Simulation summary

| formula | case | method | remark | reaction barrier with respect to the adsorbed initial state [eV] | energy of the activated complex with the isolated reactants taken as zero [eV] | reverse activation energy relative to the adsorbed products [eV] |
|---|---|---|---|---|---|---|
| α-cristobalite SiO2(101) at a hydroxyl coverage of 4.9 nm⁻² (one OH per silanol Si) | reaction O-GaEt2* + H2O2 → O-GaEt(OOH)* + C2H6 (co-reactant's ligand exchange; following O-H* + GaEt3 → O-GaEt2* + C2H6; the grafted Ga is bonded to one O and one OH of the surface), 1.63 nm² cell | rev-vdW-DF2//r2SCAN+rVV10 | r2SCAN+rVV10 missed its lab check on barriers | 1.00 | 0.24 | 1.13 |